Calculated properties

PBE gives Ga4P2AsSb [P-42m] an arithmetic mean of the Voigt and Reuss shear moduli of 40.75 GPa, a VRH Young's modulus of 100.4 GPa, a c11 of 102.7 GPa, a c12 of 42.97 GPa and a c13 of 42.48 GPa.

PBE gives rock-salt SeSr an arithmetic mean of the Voigt and Reuss shear moduli of 26.97 GPa, a VRH Young's modulus of 66.41 GPa, a c11 of 92.70 GPa, a c12 of 15.42 GPa and a c44 of 21.13 GPa.

GFN1-xTB (tight binding) predicts that ordered Sn0.25Ge0.375Si0.375 [Cm, monoclinic] has an arithmetic mean of the Voigt and Reuss shear moduli of 29.72 GPa and a VRH Young's modulus of 78.43 GPa.

PBE+D3(BJ) gives CdO [F-43m, cubic] an arithmetic mean of the Voigt and Reuss shear moduli of 15.15 GPa, a VRH Young's modulus of 43.23 GPa, a c11 of 105.8 GPa, a c12 of 94.07 GPa, a c44 of 28.03 GPa and a polycrystalline Poisson's ratio ν (Hill average) of 0.426.

PET-MAD-S 1.6 (machine-learned potential) predicts that Ga2AlAs2Sb [Cm] has an arithmetic mean of the Voigt and Reuss shear moduli of 36.98 GPa and a VRH Young's modulus of 92.20 GPa.

PBEsol predicts that α-PbO2-type O2Ti has an arithmetic mean of the Voigt and Reuss shear moduli of 88.05 GPa, a VRH Young's modulus of 233.4 GPa, a polycrystalline Poisson's ratio ν (Hill average) of 0.326, a vL (polycrystal) of 8.839 km/s and a transverse sound velocity vt of the polycrystalline aggregate of 4.494 km/s. Measurements on O2Ti (P42/mnm) find a Poisson's ratio of 0.28 (296 K, purity 99.6%, sample density 4.01 g/cm3). Measurements on O2Ti (phase not stated) find a Young's modulus of 282 GPa (bulk). Measurements on O2Ti (rutile, P42/mnm) find a shear modulus of 111.5 GPa (polycrystal, 298 K), a longitudinal speed of sound of 9.26 km/s (polycrystal, Hill average from single-crystal data) and a transverse speed of sound of 5.04 km/s.

PET-MAD-S 1.6 (machine-learned potential) gives LuAgZnP2 [P3m1] an arithmetic mean of the Voigt and Reuss shear moduli of 19.78 GPa, a VRH Young's modulus of 55.31 GPa, a c11 of 152.7 GPa, a c12 of 71.76 GPa, a c13 of 54.28 GPa and a c33 of 151.7 GPa.

PBEsol predicts that RbO3Cl [R3m] has an arithmetic mean of the Voigt and Reuss shear moduli of 8.64 GPa, a VRH Young's modulus of 21.62 GPa, a c11 of 36.83 GPa, a c12 of 12.23 GPa and a c13 of 11.45 GPa.

LDA predicts that r-BN has an arithmetic mean of the Voigt and Reuss shear moduli of 98.79 GPa, a VRH Young's modulus of 241.1 GPa, a c11 of 925.3 GPa, a c12 of 220.0 GPa and a c13 of 0.83 GPa. Experimentally, BN (cubic, F-43m) has a shear modulus of 405 GPa (polycrystal, 298 K). Experimentally, BN (α, P63/mmc) has a Young's modulus of 33.73 GPa (ceramic, 298 K, hot-pressed, perpendicular to pressing direction).

MACE-MPA-0 (machine-learned potential) gives Ru [Fm-3m] (at 4 GPa) an arithmetic mean of the Voigt and Reuss shear moduli of 219.7 GPa, a VRH Young's modulus of 542.6 GPa and a ΔH relative to the hexagonal close-packed structure of 120.3 meV per atom. When Ru (P63/mmc) at ambient pressure is measured, the shear modulus is 172 GPa and the Young's modulus is 414 GPa (static).

MACE-MPA-0 (machine-learned potential) gives HgMg5O6 [Cmmm, orthorhombic] an arithmetic mean of the Voigt and Reuss shear moduli of 75.92 GPa, a VRH Young's modulus of 192.4 GPa, a polycrystalline Poisson's ratio ν (Hill average) of 0.267, a vL (polycrystal) of 6.648 km/s, a transverse sound velocity vt of the polycrystalline aggregate of 3.748 km/s and a Debye temperature derived from elastic moduli of 563.3 K.

MACE-MPA-0+D3(BJ) (machine-learned potential) gives BaOSSr [P4/mmm, tetragonal] an arithmetic mean of the Voigt and Reuss shear moduli of 32.14 GPa, a VRH Young's modulus of 80.59 GPa, a c11 of 109.5 GPa, a c12 of 48.47 GPa, a c13 of 19.63 GPa and a c33 of 101.5 GPa.

PET-OMat-S (machine-learned potential) gives Li4SrSe2I2 [P4/mmm] an arithmetic mean of the Voigt and Reuss shear moduli of 11.10 GPa, a VRH Young's modulus of 28.50 GPa, a c11 of 43.55 GPa, a c12 of 14.75 GPa, a c13 of 13.72 GPa and a c33 of 29.60 GPa.

PBEsol predicts that ordered Ga0.5Al0.5Sb [P3m1, trigonal] has an arithmetic mean of the Voigt and Reuss shear moduli of 29.28 GPa, a VRH Young's modulus of 74.12 GPa, a c11 of 96.13 GPa, a c12 of 35.10 GPa and a c13 of 24.99 GPa.

PET-OMAD-S (machine-learned potential) gives SnSi4C5 [R3m] an arithmetic mean of the Voigt and Reuss shear moduli of 143.8 GPa, a VRH Young's modulus of 344.7 GPa, a c11 of 398.5 GPa, a c12 of 104.1 GPa, a c13 of 58.86 GPa and a c33 of 476.0 GPa.

PBE predicts that B1 MgSe has an arithmetic mean of the Voigt and Reuss shear moduli of 41.45 GPa, a VRH Young's modulus of 101.3 GPa, a c11 of 114.2 GPa, a c12 of 33.93 GPa and a c44 of 42.35 GPa.